DFT results

HfInN2 [P4/mmm] (3 + 3 superlattice) was studied in r2SCAN meta-GGA, where its DOS within ~0.4 eV of E_F equals 0.174 states/eV per atom. Within DFT-LDA, CuNiAlB2 [Cmmm] (1 + 1 superlattice) is found to have a DOS within ~0.4 eV of E_F of 0.294 states/eV per atom. Within r2SCAN meta-GGA, Ni3Sn [Pmmn] is found to have a DOS within ~0.4 eV of E_F of 0.841 states/eV per atom. Within LDA (VWN), Pt2CuAl3 [Cmmm] is found to have a DOS within ~0.4 eV of E_F of 0.237 states/eV per atom. MnCrS4 [P-3m1] (2 + 2 superlattice) was studied in HLE17, where its DOS within ~0.4 eV of E_F equals 0.411 states/eV per atom, its spin polarization near the Fermi level equals 65.72 % and its maximum atom-resolved spin moment equals 3.360 μB. BaScN3 [Pm-3m] was studied in DFT-LDA, where its DOS within ~0.4 eV of E_F equals 1.082 states/eV per atom. YGe2 [I41/amd] was studied in GGA-PBEsol, where its DOS within ~0.4 eV of E_F equals 0.357 states/eV per atom. Within optB88-vdW, Ti10VCr [P-62m] (1 + 1 superlattice) is found to have a DOS within ~0.4 eV of E_F of 1.475 states/eV per atom, a spin polarization near the Fermi level of 10.08 % and a maximum atom-resolved spin moment of 2.604 μB. Zr2CoNiGe2 [P21/c] (2 + 2 superlattice) was studied in HSE06 hybrid DFT, where its DOS within ~0.4 eV of E_F equals 0.390 states/eV per atom. LaYCd6 [P4/nmm] (superlattice with a 2 + 2 repeat) was studied in HISS (remark: doubtful: the k-mesh, or the interpolation on it, may be too coarse), where its DOS within ~0.4 eV of E_F equals 0.291 states/eV per atom. Within GGA-PBEsol, CsCl-type ruthenium monosilicide is found to have a DOS within ~0.4 eV of E_F of 0.153 states/eV per atom. Within DFT-LDA, PdNi3Ge2 [P4mm] is found to have a DOS within ~0.4 eV of E_F of 0.281 states/eV per atom. Ti6NiPt [Pm-3] (superlattice with a 1 + 1 repeat) was studied in r2SCAN meta-GGA, where its DOS within ~0.4 eV of E_F equals 1.183 states/eV per atom. CuAsSe [Pnma] was studied in MGGAC, where its DOS within ~0.4 eV of E_F equals 0.097 states/eV per atom. CrPt [P4/mmm] was studied in TM, where its DOS within ~0.4 eV of E_F equals 0.998 states/eV per atom, its spin polarization near the Fermi level equals 28.68 % and its maximum atom-resolved spin moment equals 0.949 μB. As measured, CrPt (CuAu (L1_0) type, P4/mmm) has an ordered moment of 2.24 μB (for Cr, 298 K, neutron diffraction). SrAuP [I-4m2] was studied in HSE12s, where its DOS within ~0.4 eV of E_F equals 0.126 states/eV per atom.